Task: estimate the r2SCAN with HSE06 band edges result for a Cl_O center in aluminium orthovanadate [No. 2] (most favourable growth environment for this defect, position 2i, (x, y, z) = (0.48, 0.38, 0.29)) (remark: further charges may be stable).
Answer: ΔH_f (E_F = E_VBM + E_g/2) 1.15 eV